Simulation summary

YP(100) on GaP(100), coincidence cell 2 / r²SCAN+rVV10 with HSE06 band edges (remark: this method failed a lab check: a barrier's change between two metals on one substrate) / Schottky barrier Φn: 1.99 eV / Schottky barrier Φp: 0.225 eV